Simulation summary

At the LC-ωPBE-D3(BJ)/SMD//B3LYP-D4 level, Si-O bond breaking by HF(aq) in SiO₂ modeled as a SiF₃-OSiH₃ cluster (1 extra explicit H2O, 1 M etchant, associative mechanism) (remark: this method missed its lab check; a structure keeps a stray imaginary mode) shows a Gibbs energy of the second intermediate relative to the separated reactants (adduct, 25 °C) of 24.0 kJ/mol.
According to r2SCAN-D4/SMD//B3LYP-D4, Si-O bond breaking by H2O, with assistance from H₃PO₄, in the water-solvated Si(OSiH₃)₂F-OSiH₃ cluster model of SiO₂ (1 M etchant, 3 more waters treated explicitly, associative channel) (remark: this method missed its lab check) has a Gibbs energy of the second intermediate relative to the separated reactants (adduct, 25 °C) of 44.9 kJ/mol.
According to PBE0-D3(BJ)/SMD//B3LYP-D4, Si nitride Si-N scission by H₃PO₄ (Si(NH₂)(OH)₂-NH₂ cluster, aqueous phase) (1 M etchant, 3 more waters treated explicitly, associative channel) (remark: this method missed its lab check) has a Gibbs energy of the second intermediate relative to the separated reactants (adduct, 25 °C) of -24.0 kJ/mol and a Gibbs energy of the third intermediate relative to the separated reactants (adduct, 25 °C) of -71.4 kJ/mol.